Crystal & Space group & Case & Method & Remark & Result \\
\hline
Ti$_{3}$NiSi$_{4}$ & Pmc2$_{1}$, orthorhombic & (001)-plane biaxial strain: +1% & PET-MAD-S 1.6 (machine-learned potential) & - & volume 14 Å³ per atom \\
InGaPAs & P3m1, trigonal & (0001)-plane biaxial strain: -1.2% & PET-OMAD-S (machine-learned potential) & without LO-TO splitting & highest zone-center phonon 313 cm⁻¹ \\
TaNbRu6 & P4/mmm & - & GGA-PBEsol & - & bulk modulus 302 GPa \\
NiPdOSe & Cm, monoclinic & - & DFT-LDA & - & density of states within about 0.4 eV of the Fermi level 0.617 states/eV per atom \\